DFT results

PBEsol on HSE06 geometries run on monoclinic zirconium oxide (space group P2₁/c, monoclinic), magnesium-for-zirconium substitution next to an oxygen vacancy defect, charge -1, spin 1/2, on the O site with 3 Zr at a mean 2.09 Å, about C1 symmetry, nucleus: Zr with 7 O at 2.06 to 2.27 Å, 3.4 Å from the atom with the most spin (remark: not checked against measurements) finished: quadrupole interaction constant eQV_zz/h for zirconium-91 = -25.3 MHz